Simulation summary

1. tetragonal ZrNi2P2 (zirconium nickel phosphide) [No. 139]: HSEsol lowest q = 0 optical phonon frequency ν_opt (minus sign if imaginary) 163.6 cm-1
2. rhombohedral NaAsS2 [No. 166]: DFT (PBEsol) elastic tensor component C33 82.28 GPa, elastic tensor component C44 30.97 GPa, Poisson's ratio from the Hill-averaged bulk and shear moduli 0.238, longitudinal wave velocity of the polycrystalline aggregate 5.412 km s⁻¹, polycrystalline shear wave velocity 3.175 km s⁻¹, θD from the mean sound velocity 387.8 K